| compound | space group | functional | result |
|---|---|---|---|
| NbZrO4 | Cmmm | r2SCAN meta-GGA | Zr-site Vzz 5.76 ×10²¹ V/m²; asymmetry parameter of the electric field gradient at Zr 0.79; size of the Zr NMR quadrupolar coupling CQ 24.5 MHz; maximum zirconium nuclear quadrupole resonance (NQR) frequency 6.71 MHz; Nb-site Vzz -6.73 ×10²¹ V/m²; asymmetry parameter of the electric field gradient at Nb 0.81 |
| ordered Zr0.5Ti0.5In | P4/mmm | r2SCAN meta-GGA | Zr-site Vzz 3.59 ×10²¹ V/m²; asymmetry parameter of the electric field gradient at Zr 0.01; size of the Zr NMR quadrupolar coupling CQ 15.3 MHz; maximum zirconium nuclear quadrupole resonance (NQR) frequency 4.58 MHz; Ti-site Vzz 2.32 ×10²¹ V/m²; asymmetry parameter of the electric field gradient at Ti 0.16 |
| MgIn8 | I4/mmm | r2SCAN meta-GGA | Mg-site Vzz 0.05 ×10²¹ V/m²; asymmetry parameter of the electric field gradient at Mg 0.00; size of the Mg NMR quadrupolar coupling CQ 0.241 MHz; maximum magnesium nuclear quadrupole resonance (NQR) frequency 0.072 MHz |
| Ni5CoAs | P4/mmm | r2SCAN meta-GGA | Co-site Vzz -4.03 ×10²¹ V/m²; asymmetry parameter of the electric field gradient at Co 0.00; size of the Co NMR quadrupolar coupling CQ 41.0 MHz; maximum cobalt nuclear quadrupole resonance (NQR) frequency 8.78 MHz; As-site Vzz 1.72 ×10²¹ V/m²; asymmetry parameter of the electric field gradient at As 0.00 |
| Pu2KCl7 | Cmmm | r²SCAN+U | K-site Vzz -0.68 ×10²¹ V/m²; asymmetry parameter of the electric field gradient at K 0.54; size of the K NMR quadrupolar coupling CQ 0.988 MHz; maximum potassium nuclear quadrupole resonance (NQR) frequency 0.518 MHz |
| LiBrO3 | P21 | r²SCAN+rVV10 | Li-site Vzz -0.038 ×10²¹ V/m²; asymmetry parameter of the electric field gradient at Li 0.67; size of the Li NMR quadrupolar coupling CQ 0.037 MHz; maximum lithium nuclear quadrupole resonance (NQR) frequency 0.020 MHz; Br-site Vzz -47.9 ×10²¹ V/m²; asymmetry parameter of the electric field gradient at Br 0.02 |
| C5H4Br2CuN | P21/c | r²SCAN+rVV10 | N-site Vzz -6.97 ×10²¹ V/m²; asymmetry parameter of the electric field gradient at N 0.24; size of the N NMR quadrupolar coupling CQ 3.44 MHz; maximum nitrogen nuclear quadrupole resonance (NQR) frequency 2.79 MHz; Cu-site Vzz -5.55 ×10²¹ V/m²; asymmetry parameter of the electric field gradient at Cu 0.42 |
| ScAl(BO3)2 | R-3 | r2SCAN meta-GGA | O-site Vzz -6.70 ×10²¹ V/m²; asymmetry parameter of the electric field gradient at O 0.75; size of the O NMR quadrupolar coupling CQ 4.15 MHz; maximum oxygen nuclear quadrupole resonance (NQR) frequency 1.14 MHz |
| GaTiMg2 | P4/mmm | r2SCAN meta-GGA | Mg-site Vzz 1.27 ×10²¹ V/m²; asymmetry parameter of the electric field gradient at Mg 0.85; size of the Mg NMR quadrupolar coupling CQ 6.11 MHz; maximum magnesium nuclear quadrupole resonance (NQR) frequency 1.66 MHz; Ti-site Vzz -1.17 ×10²¹ V/m²; asymmetry parameter of the electric field gradient at Ti 0.00 |
| Ru-1212 (Ru-1212) | P4/mmm | r²SCAN+U | Sr-site Vzz 2.62 ×10²¹ V/m²; asymmetry parameter of the electric field gradient at Sr 0.00; size of the Sr NMR quadrupolar coupling CQ 19.4 MHz; maximum strontium nuclear quadrupole resonance (NQR) frequency 3.23 MHz; Gd-site Vzz -6.23 ×10²¹ V/m²; asymmetry parameter of the electric field gradient at Gd 0.00 |
| Ca2Ni3RuP4 | P-4m2 | r2SCAN meta-GGA | Ca-site Vzz -0.29 ×10²¹ V/m²; asymmetry parameter of the electric field gradient at Ca 0.43; size of the Ca NMR quadrupolar coupling CQ 0.286 MHz; maximum calcium nuclear quadrupole resonance (NQR) frequency 0.060 MHz; Ru-site Vzz -3.41 ×10²¹ V/m²; asymmetry parameter of the electric field gradient at Ru 0.00 |
| RuRhPd2 | R3m | r2SCAN meta-GGA | Ru-site Vzz 3.06 ×10²¹ V/m²; asymmetry parameter of the electric field gradient at Ru 0.00; size of the Ru NMR quadrupolar coupling CQ 34.1 MHz; maximum ruthenium nuclear quadrupole resonance (NQR) frequency 10.2 MHz; Rh-site Vzz 3.69 ×10²¹ V/m²; asymmetry parameter of the electric field gradient at Rh 0.00 |